Task: estimate the r2SCAN result for a (101)-oriented surface of Sm2BeGa2O7 in P-42_1m, No. 113.
Answer: surface energy 1.19 J/m2

Task: estimate the r2SCAN result for a (01-14)-oriented surface of MnFe4Ga in P3m1, No. 156.
Answer: surface energy 2.13 J/m2

Q: What does r2SCAN give for the (110) surface of Cu3Al4 in Ia-3d?
A: The surface energy is 1.04 J/m2.

Task: estimate the r2SCAN result for a (111)-oriented surface of Cu16Zn7BeGe8S32 in P-42m, No. 111 (remark: may be polar).
Answer: surface energy 0.58 J/m2

Task: estimate the r2SCAN+rVV10 result for a (311)-oriented surface of RbAg3Te2 in C2/m, No. 12.
Answer: surface energy 0.44 J/m2

Task: estimate the r2SCAN+rVV10 result for a (211)-oriented surface of YbAgS2 in I4_1/amd, No. 141.
Answer: surface energy 0.93 J/m2

Q: What does r2SCAN+rVV10 give for the (110) surface of Ga2AlN3 in Cmc21?
A: The surface energy is 2.33 J/m2.

Q: What does r2SCAN give for a (11-20)-oriented surface of Li3Mg5PbBi3 in R3m, No. 160?
A: The surface energy is 0.52 J/m2.

Q: What does r2SCAN give for a (01-15)-oriented surface of Zr3Co8Al in R3m, No. 160?
A: The surface energy is 2.37 J/m2.

Q: What does r2SCAN give for a (100)-oriented surface of La4Ir6O19 in I23, No. 197?
A: The surface energy is 1.51 J/m2.

Task: estimate the r2SCAN+rVV10 result for a (110)-oriented surface of Tl3GeTe3 in P-1, No. 2.
Answer: surface energy 0.24 J/m2

Q: What does r2SCAN give for a (102)-oriented surface of ZnGa2SnP4 in I-42m, No. 121?
A: The surface energy is 0.88 J/m2.